Calculated properties

Calculations on InAlSb2 in P-4m2 with HSE06+D3(BJ) yield a theoretical smallest direct gap of 1.606 eV.